crystal & space group & functional & E_form [eV atom⁻¹] \\
\hline
Al₉Nb₂Ta & C2/m, #12 & DFT-PBEsol & -0.4 \\
Cu4Si2Se5S & Cm & DFT-r2SCAN & -0.4 \\